Simulation summary

At the GGA-PBEsol level, the (101)[010] symmetric tilt grain boundary in C11b WSi2 (remark: not checked against measurements) shows an excess energy of the grain boundary per unit area of 0.749 J/m^2.
According to GGA-PBEsol, the Σ43 (761)[-111] symmetric tilt grain boundary in fcc Al (remark: not checked against measurements; the work of separation may be too high) has an interfacial work of separation of 1.92 J/m^2.
According to ωB97M-V//ωB97X-D3(BJ), the gas-phase dissociative ionization e⁻ + AuCl2 → AuCl + Cl⁺ + 2 e⁻ (remark: not checked against measurements) has a thermochemical reaction threshold ΔE(0 K) of 15.34 eV.
At the transition-state theory on r2SCAN+rVV10 level, the reaction Si-N + NH3 → Si-NH2 + H-N of one molecule with one Si-N bond in silicon-rich a-SiN:H ([H] = 13 at.%, cell composition Si52N56H16) (for one representative 1.75 Å Si–N bond, attacked Si coordinated by 4 N, leaving N by 3 Si, at 118° and 127° to the breaking bond) (remark: not checked against measurements; the glass is a bond-switching model; the attacked bond doesn't fully break; a higher saddle may lie on the way; no tunnelling or back reaction) shows a lg A at 25 °C (prefactor A in s⁻¹, incl. ZPVE contribution) of 12.9, a log₁₀ k (k in s⁻¹, from the reactant complex, 400 °C) of -11.8, a lg r at 400 °C (reaction frequency r per bond in s⁻¹, gas uptake equilibrated at 1 bar) of -14.2, a lg A at 400 °C (prefactor A in s⁻¹, incl. ZPVE contribution) of 11.9, a log₁₀ k (k in s⁻¹, from the reactant complex, 900 °C) of -2.0 and a lg r at 900 °C (reaction frequency r per bond in s⁻¹, gas uptake equilibrated at 1 bar) of -5.8.
At the HSE06 on r2SCAN+rVV10 geometries level, wurtzite AlN with B on 4.17% of the cation sites ((0001) film at +2% biaxial strain, one quasi-random Al46B2N48 cell, lowest unconstrained path found for polarization reversal in 48 formula units) shows a computed VBM–CBM gap (at the transition state) of 4.9 eV.
According to r²SCAN, cleavage on the (311) plane of elemental silicon (Si) in Fd-3m, #227 (split where the atomic layer spacing is 0.41 Å) has a number of broken bonds per unit area of 12.2 per nm² and a constrained (uniaxial-strain) modulus M normal to the plane of 187 GPa.
According to one-shot HSE06 on r2SCAN+rVV10 orbitals and geometries, a (001)-cut slab of alpha-PbO2-type GeO2 (Pbcn) with 2 cationic layers and vacuum on both sides (hkl relative to a 4.3 Å × 5.3 Å × 4.8 Å cell, unpassivated) (remark: not checked against measurements; the film left that phase as it relaxed, and what it became depends on the search; the k-mesh can miss a band edge) has an ionisation potential averaged over the two faces of 9.47 eV, a depth of the conduction band minimum below the vacuum level, averaged over both faces of 4.17 eV and a computed VBM–CBM gap (counting any surface states) of 5.3 eV.
At the rev-vdW-DF2 level, O2 adsorbed on O-precovered Rh(211) with 16.9 O atoms per nm² (simulation cell of 1.07 nm² in the surface plane) (remark: this method missed its lab check on clean surfaces; the surface itself rearranges; the layer rearranges into a higher form than its reference, and a lower one may exist; an adsorbed state may be short-lived; it may split as it lands; the layer has a lower arrangement that the search missed; may include a further rebuilding of the surface; the layer is metastable) shows an adsorption energy difference from the bare surface (positive if weaker) of 0.57 eV.